First-principles data

MgPdAl (Imma, #74), (013) surface; r2SCAN meta-GGA; surface energy 1.45 J/m²
AcCu2Zn9 (I41/amd, #141), (111) surface; r2SCAN meta-GGA; surface energy 1.38 J/m²
Ti4Sb2O11 (C2/c); r2SCAN meta-GGA; net magnetic moment 0.00 μB per atom
CdZr(AsO4)2 (C2/m, #12); r2SCAN meta-GGA; volume 14.0 Å³ per atom
Cs2(NO2)(NO3) (Ima2, #46); r2SCAN meta-GGA; density 3.59 g/cm³; energy above competing phases 10 meV/atom; cohesive energy 3.82 eV/atom
RuO3 (P6322, #182); the RPA on formation and cohesion (on r²SCAN's orbitals); formation energy by the RPA -0.63 eV per atom; cohesive energy by the RPA 4.12 eV per atom
Rb4BaI6 (R-3c, #167); r²SCAN+rVV10; formation energy -1.78 eV per atom
Sr2SbCl (R-3m, #166); HSE06 hybrid DFT; volume 35.3 Å³ per atom
ZrTi3N (Pm-3m, #221); r2SCAN meta-GGA; net magnetic moment 0.00 μB per atom
Ba2GdCu2CoO7 (Pmmm, #47); r²SCAN+U; net magnetic moment 0.00 μB per atom
Y2Ru2Al (Immm, #71), (001) surface; r2SCAN meta-GGA; surface energy 1.28 J/m²
ScZr2Bi (I-4, #82), (110) surface; r2SCAN meta-GGA; surface energy 1.00 J/m²
ordered Cd0.5Zn0.5SiP2 (I-4, #82), substitutional tin on the phosphorus site; the study of a defect (r²SCAN, against HSE06's band edges); defect's formation energy in mid-gap, under the growth that favours it 1.76 eV
Zn8SnSi7Sb4As12 (P1); r²SCANh; calculated band gap with spin-orbit coupling 1.33 eV; density 4.97 g/cm³; energy above competing phases 42 meV/atom
CuNbS2 (P63/mmc, #194); r2SCAN meta-GGA; bulk modulus 110 GPa
BiPd2SbS2 (P21); r²SCAN+rVV10; shear modulus 36 GPa; Young's modulus 95 GPa
Li2Ni3AlO6 (C2, #5), neutral missing nickel atom; r²SCAN+U; change of the net moment by a vacancy 0.00 μB
Li2CdSnSe4 (Pna21, #33); the study of doping limits (r²SCAN+rVV10, against HSE06's band edges); n-type doping limit below the conduction-band bottom 0.609 eV; p-type doping limit above the valence-band top 0.73 eV
Cu2ZnIn2S5 (I-42d, #122); r²SCAN+rVV10; formation energy -0.70 eV per atom
Ti7Ta8PtC16 (P-1, #2), (1-31) surface; r2SCAN meta-GGA; surface energy 1.54 J/m²
AgS2 (P21/c, #14); r²SCAN+rVV10; volume 22.1 Å³ per atom
Fe2Al13 (P-1, #2), (11-2) surface; r2SCAN meta-GGA; surface energy 0.96 J/m²
Mn3N (P6322, #182); r2SCAN meta-GGA; elongation of the equilibrium shape 1.07; flatness of the equilibrium shape 1; share of the equilibrium shape on its main form of face 39 %; mean surface energy of the equilibrium shape 1.55 J/m²; formation energy of a 5 nm particle -0.193 eV per atom; sphericity of the equilibrium shape 0.97
MnP-type WP (Pnma); r2SCAN meta-GGA; bulk modulus 230 GPa
CaCdSi2As4 (I-4, #82); r2SCAN meta-GGA; calculated band gap 0.56 eV
TbNi2Al (P63/mmc, #194); r2SCAN meta-GGA (remark: 4f levels left out); calculated band gap 0.00 eV
MgZn23Ga24O24N24 (Cm, #8); r2SCAN meta-GGA; formation energy -1.10 eV per atom
MoP2 (Cmc21, #36); r2SCAN meta-GGA; volume 14.8 Å³ per atom
SrCu4As2 (R-3m, #166), (0001) surface; DFT (PBEsol); surface energy 1.04 J/m²
2H-WSe2, substitutional antimony on the selenium site; the study of a defect (r²SCAN+rVV10, against HSE06's band edges); defect's formation energy in mid-gap, under the growth that favours it 0.92 eV
CaZn7O8 (Cm, #8); HSE06 hybrid DFT; calculated band gap 2.79 eV
Sr3Pd2Sb3 (Cmcm, #63); r2SCAN meta-GGA; volume 27.2 Å³ per atom